Calculated properties

At the GGA-PBE level, AlB2-type YB2 ((0001) in-plane biaxial strain of -3.6%) shows a density of states within about 0.2 eV of the Fermi level of 0.371 states/eV per atom, a mean Fermi velocity of 5.861 10⁵ m/s, a Drude plasma energy (mean over directions) of 5.599 eV, a Drude plasma energy (in the basal plane) of 5.939 eV, a Drude plasma energy (along c) of 4.848 eV and a resistivity times mean free path, ρλ (mean over directions) of 9.982 10⁻¹⁶ Ω m².
At the SCAN level, HfTi3Ni4Sn4 in P-43m (remark: doubtful: it includes the strain energy of another functional's geometry) shows an energy of mixing from HfNiSn and TiNiSn in the F-43m structure of 7.220 meV/atom.